First-principles data

## the aqueous cleavage of the Si-O bond of Si(OH)3-OB(OH)2 (a cluster model of borosilicate glass) by H3PO4 with H3O⁺, 3 further explicit waters, etchant at 1 mol/L, its parts already together, associative path
ωB97M-V/C-PCM//B3LYP-D4 results
remark: this method missed its lab check
G_rel of the product complex (25 °C, reference: infinitely separated reactants): 29.9 kJ/mol

## HF attack on a Zr(OH)3-OZr(OH)3 cluster representing ZrO2 with Zr–O bond rupture in aqueous medium, with 2 extra explicit water molecules and 1 M etchant, route where the new group first attaches to the metal
ωB97M-V/C-PCM//B3LYP-D4 results
remark: this method missed its lab check; includes the metal's uptake of water; the metal may hold too few waters; forms with a further bridge, which can be much lower, were left out
G_rel of the product complex (25 °C, reference: infinitely separated reactants): -76.6 kJ/mol

## Si–Sb bond breaking in the Sb-doped Si model cluster SiF3–SbH2 by OH⁻ in water, associative pathway, 3 additional explicit waters, etchant concentration 1 mol/L
ωB97M-V/C-PCM//B3LYP-D4 results
remark: this method missed its lab check
G_rel of the product complex (25 °C, reference: infinitely separated reactants): -160.1 kJ/mol

## aqueous etching of the Si-C bond of Si(OH)F2-CH2SiH3, a cluster model of SiC or SiCO, by a pair of HF molecules, extra explicit H2O: 3, etchant: 1 mol/L, preassociated, mechanism: associative
LC-ωPBE-D3(BJ)/SMD//B3LYP-D4 results
remark: this method missed its lab check
G_rel of the product complex (25 °C, reference: infinitely separated reactants): -80.2 kJ/mol

## the aqueous cleavage of the Si-N bond of Si(NHSiH3)2(NH2)-NHSiH3 (a cluster model of silicon nitride) by HF with H3PO4, 3 further explicit waters, etchant at 1 mol/L, its parts already together, associative path
ωB97M-V/C-PCM//B3LYP-D4 results
remark: this method missed its lab check
G_rel of the product complex (25 °C, reference: infinitely separated reactants): -77.2 kJ/mol

## Si–N bond cleavage by F⁻ in the silicon nitride cluster model Si(NH2)3-NH2 in aqueous solution, 1 explicit waters beyond the reactants, c(etchant) = 1 mol/L, associative
DLPNO-CCSD(T)/CBS//B3LYP-D4 plus ωB97M-V/SMD solvation results
remark: this method missed its lab check; with so few waters the separated reactants lie too high, so the etchant seems too reactive
G_rel of the product complex (25 °C, reference: infinitely separated reactants): -24.7 kJ/mol

## Si-Ge bond breaking by H2O in the water-solvated SiF3-GeH3 cluster model of SiGe, 3 additional explicit water molecules, pure water, associative mechanism
ωB97M-V/C-PCM//B3LYP-D4 results
remark: this method missed its lab check
G_rel of the product complex (25 °C, reference: infinitely separated reactants): -77.4 kJ/mol

## aqueous Si(GeH3)(OH)2-GeH3 + OH⁻ reaction (Si–Ge cleavage, SiGe cluster model), 1 explicit waters beyond the reactants, c(etchant) = 1 mol/L, associative
PBE0-D3(BJ)/SMD//B3LYP-D4 results
remark: this method missed its lab check; with so few waters the separated reactants lie too high, so the etchant seems too reactive
G_rel of the product complex (25 °C, reference: infinitely separated reactants): -105.4 kJ/mol